{"formula": "Na2ScAgCl6", "sg": "R3", "case": "neutral V_Na defect (site 1 of 2), 30-atom cell", "xc": "PBEsol", "average displacement of first-nearest-neighbor atoms away from the defect site [Å]": 0.030, "largest host-atom relaxation distance [Å]": 0.328}
{"formula": "ZnIrF6", "sg": "R-3", "case": "neutral Zn_Ir defect, 32-atom cell", "xc": "r²SCAN", "average displacement of first-nearest-neighbor atoms away from the defect site [Å]": 0.086, "largest host-atom relaxation distance [Å]": 0.189}